Simulation summary

1. zinc-blende Si0.5Ge0.5 in F-43m, No. 216, substitutional boron impurity at the germanium site paired with a missing silicon atom (BGe–VSi), an ordered alloy, charge -1, spin 1, about C3v symmetry, nucleus: Ge with 4 Si at 2.40 to 2.42 Å, 4.09 Å from the atom with the most spin, mean of 6 alike: HSE06 hybrid DFT (remark: the ground state is unsure; the isotropic part lacks core polarization) ⁷³Ge hyperfine principal value A1 (ordered by increasing magnitude) -4.12 MHz, germanium-73 hyperfine tensor eigenvalue with the middle absolute value -4.25 MHz, largest-magnitude principal value of the ⁷³Ge hyperfine tensor -7.02 MHz